{"compound": "LaHfSbO6", "space_group": "P312, No. 149", "method": "DFT (LDA)", "lowest Γ-point phonon frequency excluding acoustic modes (imaginary reported as negative) [cm^-1]": 92.44}
{"compound": "Hf2TiSiO8", "space_group": "Cmm2, No. 35", "system": "-2% equibiaxial strain in (001)", "method": "DFT-PBEsol", "lowest Γ-point phonon frequency excluding acoustic modes (imaginary reported as negative) [cm^-1]": -62.45, "mean high-frequency relative permittivity": 5.266, "isotropically averaged refractive index n(λ → ∞)": 2.295}
{"compound": "TiFeNiZn", "space_group": "F-43m, No. 216", "method": "PET-OMat-S (machine-learned potential)", "lowest Γ-point phonon frequency excluding acoustic modes (imaginary reported as negative) [cm^-1]": 214.5}
{"compound": "Ba3Ga2Ge2", "space_group": "Immm, No. 71", "method": "DFT-PBEsol", "lowest Γ-point phonon frequency excluding acoustic modes (imaginary reported as negative) [cm^-1]": 49.60}